With r²SCAN + Landauer transport, we obtain for Zn at the Σ17 (410)[001] symmetric tilt grain boundary in fcc Cu (substitutional at Cu site, 1.26 solute atoms/nm²) (remark: this method missed its lab check on pure metals' clean boundaries; may not be converged) a solute-induced increase in specific grain boundary resistance of -0.011 fΩ m², an area-normalized resistance of 0.118 fΩ m², an average probability of electron reflection of 11.9 % and a ballistic Landauer conductance per unit area of 1.001 ×10¹⁵ S/m². With RPBE-D3//r²SCAN+rVV10, we obtain for acetic acid adsorbed on bare bixbyite In2O3(111) (coverage 0.56 per nm², reacted: split into C2H3O2 (on In) and H (on O), 1 O-H bond opened) (remark: other products may be lower) a reaction energy for chemisorption from the gas, with reaction at the surface (negative = exothermic) of -2.00 eV. Calculations on the bimolecular gas-phase exchange MoOCl4 + BH3 → MoH(O)Cl3 + BH2Cl with collision theory for hard spheres 5 Å across (remark: not checked against measurements; no saddle was found, and the real rate may be far lower; one step's saddle wasn't found in DFT) yield an upper bound on log10(k_∞/cm³ molecule⁻¹ s⁻¹) at 100 °C of -9.2, an upper bound on log10(k_∞/cm³ molecule⁻¹ s⁻¹) at 200 °C of -9.2, an upper bound on log10(k_∞/cm³ molecule⁻¹ s⁻¹) at 300 °C of -9.1 and an upper bound on log10(k_∞/cm³ molecule⁻¹ s⁻¹) at 400 °C of -9.1. With ωB97X-D3(BJ), we obtain for gaseous CoBr(CO) (name: bromo(carbonyl)cobalt) a zero-point vibrational energy of 0.235 eV, a lowest harmonic vibrational frequency of 52 cm⁻¹ and a highest harmonic frequency of 2200 cm⁻¹. Calculations on the reaction F* + MoCl5 → Cl* + MoFCl4 on SiO2 (amorphous, 4.1 surface F per nm²) (surface cell area 1.45 nm²) with r²SCAN+rVV10 (remark: this method missed its lab check on barriers; one patch of a glass that a learned potential made; the slab has a lower form) yield an E_a from the adsorbed state of 1.14 eV and a TS energy relative to separated reactants of 0.47 eV. Calculations on the reaction O-H* + HfCp(OMe)3 → O-Hf(OMe)3* + CpH (HfCp(OMe)3 = (cyclopentadienyl)trimethoxohafnium) on native oxide of Co metal (wurtzite CoO(0001) model, 5.7 bridging OH groups per nm²) (1.40 nm² surface unit cell, gas-phase pressure of 10 Pa) with transition-state theory on optB88-vdW//r²SCAN+rVV10 (remark: r2SCAN+rVV10 missed its lab check on sticking probabilities; includes a rearrangement of the surface; other bonds change too; this method nearly closes the oxide's gap; with estimated vibrations) yield a common logarithm of the forward reaction rate coefficient (per second, from the adsorbed state) at 250 °C of 9.0. With scalar-relativistic r²SCAN, we obtain for the isolated neutral Li–Na diatomic system (energetically most favorable electronic state identified) a HOMO energy at 2 Å of -3.51 eV, a HOMO energy at 2.2 Å of -3.42 eV and a HOMO energy at 2.4 Å of -3.34 eV. With r²SCAN-D4//ωB97X-D3(BJ), we obtain for gaseous GeCl2(NEt2) (name: dichloro(diethylamido)germanium) (remark: not checked against measurements) a vertical ionization energy of 7.90 eV, an EA_vert of 1.92 eV, an electron affinity E(optimized neutral) − E(optimized anion) of 2.83 eV and an anion vertical electron detachment energy (VEDE) of 3.46 eV. Calculations on an O atom (bonded to 1 In and 2 Ga at 1.88 to 2.18 Å) in amorphous multicomponent oxide with In, Ga and Zn cations in a mole ratio of 4:2:3 (pristine, quenched model 2) with LAK on r²SCAN geometries (remark: such values missed their lab check; a learned potential made the glass) yield an oxygen-17 quadrupolar coupling C_Q of 5.16 MHz. With HSE06 hybrid DFT, we obtain for the Mg_{Zn}–Zn_{Ga} center in IGZO (InGaZnO4) in P2/m (Ga and Zn ordered in rows, charge 0, spin 1/2, about C1 symmetry, nucleus: Ga with 5 O at 1.88 to 2.00 Å, 1.94 Å from the atom with the most spin) (remark: the isotropic part lacks core polarization) a ⁶⁹Ga isotropic hyperfine coupling of -66.9 MHz and an axial hyperfine coupling constant b of ⁶⁹Ga (with A∥ = a + 2b) of 1.12 MHz. With RPBE + transition-state theory with r²SCAN vibrations, we obtain for titanium trialuminide (Al3Ti) in I4/mmm (stoichiometric, D0_22 structure) (remark: the same calculation in r2SCAN missed its lab check on diffusion in compounds; a lower path may exist) a diffusion activation energy Q in the c direction at 300 °C for net transport of entire formula units (not tracer diffusion) of 4.77 eV, a base-10 logarithm of the formula-unit diffusion coefficient for net, non-tracer transport parallel to c, in cm²/s, at 100 °C of -62.3, a base-10 logarithm of the formula-unit diffusion coefficient for net, non-tracer transport parallel to c, in cm²/s, at 300 °C of -39.9 and a base-10 logarithm of the formula-unit diffusion coefficient for net, non-tracer transport parallel to c, in cm²/s, at 400 °C of -33.7. With LC-ωPBE-D3(BJ)/SMD//B3LYP-D4, we obtain for the reaction in water in which HF, acting with acetic acid, cleaves the Si–O bond of a Si(OH)2F-OSi(OH)3 cluster used to model SiO2 (1 M pre-complexed etchant, +3 explicit H2O, associative route, alternative to the lowest route found) (remark: this method missed its lab check) a ΔG‡(25 °C, largest rise from reactants or any earlier minimum) of 45.5 kJ/mol. Calculations on CH2CHCHCH* + O* -> CHCHCHCH* + OH* on Ru (0001) with optB88-vdW//rev-vdW-DF2 (remark: the same calculation in rev-vdW-DF2 missed its lab check) yield an activation energy relative to the separately adsorbed reactants of 1.67 eV. Calculations on an O atom (bonded to 3 Ga; 3.68 Å from the defect) at interstitial H (charge -1; as H on metal; nearest metals Ga at 1.5 Å, Ga at 2.0 Å, Ga at 3.2 Å, Zn at 3.3 Å and Ga at 3.6 Å) in amorphous gallium zinc oxide with an atomic Ga:Zn ratio of 5:1 with r2SCAN meta-GGA (remark: not checked against measurements; a learned potential made the glass; usually not the lowest form at this charge; includes a lasting rearrangement of the glass; without the cell's charged background, about 0.2 eV higher per unit of positive charge; with the core hole its sign may differ) yield an O 1s binding energy shift in the initial-state approximation, relative to the O mean in the pristine film of 0.30 eV and an initial-state oxygen 1s core-electron binding energy minus that of the same atom without the defect of -0.12 eV. With one-shot HSE06 on r²SCAN+rVV10 orbitals and geometries, we obtain for a substrate-free HfO2 film 8 cation layers thick, cut parallel to the (-101) plane of the monoclinic P21/c crystal (surface oxygen replaced by chlorine (2 Cl per O), 1 O exchanged per side per 35 Å²) (remark: not checked against measurements; the k-mesh can miss a band edge) an electron affinity E_vac − E_C (bulk E_C, avg. of both faces) of 3.97 eV. With r²SCAN+rVV10, we obtain for rutile-phase TiO2 doped substitutionally with 1 Ga in place of Ti and interstitially with 1 H per 8 formula units (stress-free P1 cell, most stable atomic arrangement found, axes from the ideal rutile unit cell (a ≤ b)) (remark: this method missed its lab check; the cell is polar, so this may be a frozen ferroelectric's response; undoped rutile TiO2 comes out much too soft) a frequency of the soft mode polarized along a of 49 cm⁻¹, a frequency of the b-polarised soft phonon of 49 cm⁻¹, a soft phonon frequency for polarization along c of 101 cm⁻¹, a ratio of the soft-mode dielectric strength to the ionic permittivity along a of 0.34, a soft-mode fraction of the ionic dielectric tensor component ε_ion,bb of 0.34 and a c-axis soft-mode contribution normalized to the c-axis ionic dielectric constant of 0.57. With HSE06 hybrid DFT, we obtain for Ga3 Pt2 in P-3m1 (relaxed using the r2SCAN functional) a (ρ₀λ)_a, constant mean free path of 13.8 ×10⁻¹⁶ Ω m², a ρ₀λ product along c (constant mean free path approximation) of 26.2 ×10⁻¹⁶ Ω m² and a resistivity-mean free path product ρλ in the constant-λ approximation (from the orientationally averaged conductivity) of 16.4 ×10⁻¹⁶ Ω m². With PBE0-D3(BJ), we obtain for the gas-phase reaction MoOCl4 + H2 → Mo(O)HCl3 + HCl an imaginary frequency of the transition state (absolute value) of 255 cm⁻¹, a length of the cleaving H-H bond at the saddle point of 0.939 angstrom, a Mo-Cl distance of the breaking bond at the TS of 2.608 angstrom, a Cl-H distance of the forming bond at the TS of 1.569 angstrom and a Mo-H distance of the forming bond at the TS of 1.813 angstrom. With r²SCAN+rVV10, we obtain for aluminum- and tantalum-doped TiO2 anatase (1 Al and 1 Ta in place of titanium in 8 formula units) (lowest-energy configuration in the search, zero-stress geometry, symmetry P-42m) (remark: not checked against measurements) a maximum displacement d_max of O from its ideal site of 0.04 angstrom. Calculations on a Si dangling bond (backed by three Si, a model of the Pb1 centre) near the interface of nitrided SiO2/Si(001) (0.6 angstroms inside the silicon from interface 2) with r2SCAN meta-GGA (remark: one site in one model; the same calculation in HSE06 failed its lab check) yield an effective correlation energy U (negative for negative-U behavior), charge state 0 of 0.99 eV. With HISS, we obtain for an O vacancy with added NH near the interface of amorphous SiO2 on amorphous InGaZnO4 (1.3 Å into the amorphous InGaZnO4 from interface 1) (remark: one site in one model; the passivant doesn't stay bonded at the defect; includes a wider rearrangement of the stack; an unsure charge correction; the same calculation in HSE06 missed its lab check) a Fermi level above the amorphous InGaZnO4 VBM at which charge states +4 and +3 have equal formation energy of 1.07 eV. With HSE06-D3(BJ)//r²SCAN+rVV10, we obtain for the etch step (*Si)2SiCl2 + HCl(g) → (*Si)SiCl3 + *SiH (HCl breaking the Si-Si back bond; once the site has reacted with 1 HCl) on Si(111), with one H on each top Si atom (1.15 nm² cell) (remark: r2SCAN+rVV10 missed its lab check on barriers) an intrinsic activation energy (relative to the adsorbed reactant) of 1.88 eV, a TS energy relative to separated reactants of 1.63 eV and a reverse activation energy of 1.99 eV. Calculations on the initial uptake of tricarbonyl(trimethylenemethane)ruthenium with no inhibitor on disordered RuO2 layer on Ru(0001), with 3.8 OH per nm² (a model of ruthenium's native oxide) versus amorphous SiO2 with 4.1 OH per nm² (precursor partial pressure 10 Pa) with transition-state theory on optB88-vdW//r²SCAN+rVV10 (no better than guessing on published processes) (remark: r2SCAN+rVV10 missed its lab check on sticking probabilities; first steps on ideal surfaces, not a film's selectivity; one patch of a glass that a learned potential made; the reference surface relaxed to a lower form; the slab has a lower form; this approach missed its lab check on selectivity; uptake on oxidised Ru may be too low) yield a log10 of the uptake rate ratio, surface-oxidized Ru versus SiO2, 150 °C of 1.1. Calculations on Mg on Ge's site in diamond-cubic Ge in Fd-3m with r²SCAN with HSE06 band edges (remark: an unsure finite-size correction; spin-orbit coupling matters here, and is left out; a charge may not be stable; this method missed its lab check) yield a (1-/2-) level relative to the valence band maximum of 0.31 eV and a (1-/2-) level's depth below the conduction band minimum of 0.45 eV. In the lab, Ge (Fd-3m) shows a defect level above the valence band of 35.85 meV, or 0.03585 eV (for Mg, neutral double acceptor, optical absorption and/or photoconductivity).